First-principles data

V₂MgBr₆ (C2/m, No. 12) by r2SCAN+U+rVV10 -> effective mass of electrons 2.90 m₀
BiK₂Cs₄P (P6̄m2, No. 187) by r2SCAN+rVV10 -> effective mass of electrons 0.20 m₀
CeCN₂F (Cmcm, No. 63) by r2SCAN -> effective mass of electrons 33.00 m₀
Li6ReO6 (P-1) by r2SCAN -> effective mass of electrons 4.20 m₀
ZnY₂S₄ (Fd3̄m, No. 227) by r2SCAN -> effective mass of electrons 0.28 m₀
UCsO₃Cl (P2₁/m, No. 11) by r2SCAN -> effective mass of electrons 22.00 m₀
PdLi₂Na₂O₄ (C2/m, No. 12) by r2SCAN -> effective mass of electrons 1.20 m₀
CdTlKGeTe₄ (I222, No. 23) by r2SCAN+rVV10 -> effective mass of electrons 0.54 m₀
V₂Mg₃O₈ (R3̄m, No. 166) by r2SCAN -> effective mass of electrons 7.90 m₀
AuKGeS₃ (P2₁/c, No. 14) by r2SCAN+rVV10 -> effective mass of electrons 1.90 m₀
MgNa₃K₃Br₈ (R3̄m, No. 166) by r2SCAN+rVV10 -> effective mass of electrons 0.38 m₀
USc₂Rb₂S₆ (C2/m, No. 12) by r2SCAN+rVV10 -> effective mass of electrons 21.00 m₀
MoYF₆ (R3̄, No. 148) by r2SCAN+U -> effective mass of electrons 5.70 m₀
Sc₅CuS₈ (F4̄3m, No. 216) by r2SCAN -> effective mass of electrons 0.73 m₀
Rb₂SeOF₄ (Cmcm, No. 63) by r2SCAN -> effective mass of electrons 3.30 m₀
CsSc2F7 (Cmmm) by r2SCAN -> effective mass of electrons 2.70 m₀
SnTiGeO₆ (P3̄1c, No. 163) by r2SCAN -> effective mass of electrons 1.10 m₀
Er₂Se₃O₉ (P1̄, No. 2) by r2SCAN -> effective mass of electrons 1.90 m₀
Sr₃N₂ (C2/m, No. 12) by r2SCAN -> effective mass of electrons 0.28 m₀
SrHfF6 (Cmme) by r2SCAN -> effective mass of electrons 9.00 m₀
PdLa₃O₆ (R3̄, No. 148) by r2SCAN -> effective mass of electrons 21.00 m₀
RbFr₂AsCl₆ (Fm3̄m, No. 225) by r2SCAN+rVV10 -> effective mass of electrons 0.80 m₀
C₁₀H₁₀BiN₁₁ (Cmc2₁, No. 36) by r2SCAN+rVV10 -> effective mass of electrons 8.40 m₀
barylite-2O Be₂BaSi₂O₇ by r2SCAN -> effective mass of electrons 0.46 m₀